Calculated properties

| Crystal | Space group | Case | Method | Remark | Surface energy [J/m²] |
|---|---|---|---|---|---|
| K<sub>2</sub>Ca<sub>3</sub>Pt<sub>9</sub>P<sub>7</sub>(20-21) surface | P-6 | - | r2SCAN+rVV10 | perhaps lowered by a distortion | 0.9 |
| KBiO<sub>2</sub>(110) surface | C2/c | - | r²SCAN | - | 0.3 |
| MgV<sub>3</sub>O<sub>6</sub>(11-2) surface | P1 | - | r2SCAN+U+rVV10 | - | 1.1 |
| ordered Mg<sub>0.5</sub>Cd<sub>0.5</sub>S(02-21) surface | R32 | - | r²SCAN | - | 0.4 |
| SrCaBiTaO<sub>6</sub>(012) surface | P2<sub>1</sub> | - | r²SCAN | - | 1.0 |
| disodium trititanate(001) surface | P2<sub>1</sub>/m | - | r²SCAN | - | 0.5 |
| Ta8Nb8InSe7 | P4mm | (001) surface | r2SCAN+rVV10 | - | 0.4 |
| Ca<sub>3</sub>Ag<sub>8</sub>PdV<sub>16</sub>O<sub>48</sub>(100) surface | P4 | - | r²SCAN | - | 0.7 |